Calculated properties

At the r²SCAN level, monoclinic Na2LiN9 (C2/m) shows a mean nearest-neighbour (NN) distance of lithium for a coordination number of 6 of 2.296 Å and a mean nearest-neighbour (NN) distance of sodium for a coordination number of 6 of 2.468 Å.